First-principles data

BaAg2GeF8 (#10)
functional: DFT (r2SCAN)
B_0: 41 GPa

C26H26Cu2N8O8 (P-1)
functional: r²SCAN+rVV10 shifted to the HSE06 gap
E_onset (direct absorption, α = 1/μm): 4.14 eV
theoretical absorption onset relative to the band gap: 0.24 eV
E_onset (direct absorption, α = 10/μm): 5.26 eV
α_dir(589 nm): 0.00 per μm
theoretical maximum power conversion efficiency of a 0.5 μm thick solar cell from direct absorption: 0.0 %